First-principles data

crystal; method; remark; result
NbIr(101) (P4/mmm) on top of Al(111) (Fm-3m), fit 4; r2SCAN+rVV10; -; "interfacial work of separation 3.66 J/m²; shortest nearest-neighbour distance across the interface 2.41 angstrom; work function of NbIr minus that of Al 0.260 eV"
TaIr3(110) (Pm-3m) on top of ScNi2(110) (Fd-3m); r2SCAN+rVV10; -; "interfacial work of separation 5.47 J/m²; shortest nearest-neighbour distance across the interface 2.42 angstrom; work function of TaIr3 minus that of ScNi2 0.309 eV"
InGaO3(11-20) (P63/mmc) on top of Cu3TaTe4(100) (P-43m); r2SCAN+rVV10; -; "interfacial work of separation 0.810 J/m²; shortest nearest-neighbour distance across the interface 2.02 angstrom; interface dipole Δ 0.496 eV"
I41/a SrAu2O4(110) on I-42d ZnSiAs2(110); r2SCAN+rVV10; -; "interfacial work of separation 1.98 J/m²; shortest nearest-neighbour distance across the interface 1.57 angstrom; interface dipole Δ 0.0515 eV"
WSe2(0001) (P63/mmc) on top of AlSb(111)B (F-43m); r2SCAN+rVV10; -; "interfacial work of separation 0.389 J/m²; shortest nearest-neighbour distance across the interface 2.53 angstrom; interface dipole Δ -0.540 eV"
Fm-3m MgO(100) on R3m ZrCl2(0001); r2SCAN+rVV10; -; "interfacial work of separation 0.332 J/m²; shortest nearest-neighbour distance across the interface 3.04 angstrom; interface dipole Δ 0.341 eV"
Fm-3m HfC(100) on Pm-3m FeNi3(100); r2SCAN+rVV10; -; "interfacial work of separation 3.16 J/m²; shortest nearest-neighbour distance across the interface 2.08 angstrom; work function of HfC minus that of FeNi3 -0.912 eV"
MoO2(101) (P42/mnm) on top of CaP(10-10) (P-62m); r2SCAN+rVV10; this method failed a lab check: work of separation; interfacial work of separation 2.08 J/m²
Pna21 BeSiN2(010) on Fm-3m HfO2(110); r2SCAN+rVV10; -; "interfacial work of separation 2.22 J/m²; shortest nearest-neighbour distance across the interface 1.60 angstrom; interface dipole Δ 2.38 eV"
PrH2(110) (Fm-3m) on top of CaBr2(110) (Pnnm); r2SCAN+rVV10; this method failed a lab check: work of separation; interfacial work of separation 0.339 J/m²
MgAg(100) (Pm-3m) on top of Bi2TeO6(010) (Cmce); r2SCAN+rVV10; this method failed a lab check: work of separation; interfacial work of separation 3.92 J/m²
P-4m2 AlInP2(100) [zincblende (110)] on R3m InSe(0001); r2SCAN+rVV10; -; "interfacial work of separation 0.210 J/m²; shortest nearest-neighbour distance across the interface 3.38 angstrom; interface dipole Δ 0.0648 eV"